DFT results

amorphous InGaZnO4 of low density (5.24 g/cm³), Zn atom (bonded to 4 O; 3.61 Å from the defect) at interstitial H (charge -1; as a hydroxyl; nearest metals Zn at 2.6 Å, In at 2.7 Å, In at 2.7 Å, Ga at 3.0 Å and Ga at 3.3 Å) | HSE06 on r2SCAN geometries (remark: such values missed their lab check; a learned potential made the glass; metals trap two of the electrons, and in HSE06 such forms are almost never as stable as charge +1; includes a lasting rearrangement of the glass) | C_Q (e²qQ/h) of ⁶⁷Zn 18.1 MHz